Simulation summary

bare β-Si3N4(0001), surface N atom (bonded to 2 Si, and to Si of the adsorbate; 0.1 Å below the adsorbate-free surface's top heavy atom) beside reacted SiCl4 (split into Cl3Si (on N and Si) and Cl (on Si)), coverage 0.67 per nm²
functional: PBEsol ΔSCF on r²SCAN+rVV10 geometries
remark: its lab check passed, but had no case like this; the surface is metastable, as it has a lower form; other products may be lower
N 1s XPS binding energy referred to the vacuum level of the surface before adsorption and calibrated to a single measured peak: 404.02 eV
nitrogen 1s core-electron binding energy shift (ΔCEBE) from the same level in the substrate: 1.21 eV

CH3-functionalized a-SiO2 with 4.1 Si-CH3 sites per nm², N atom (in a molecule with no bond to the surface; bonded to H, N and C; donating an H bond to O) of intact adsorbed benzotriazole, adsorbed at an areal density of 0.69/nm²
functional: HSE06 ΔSCF on r²SCAN+rVV10 geometries
remark: its lab check passed, but had no case like this; one small patch, and a learned potential made the glass
N 1s XPS binding energy referred to the vacuum level of the surface before adsorption and calibrated to a single measured peak: 405.47 eV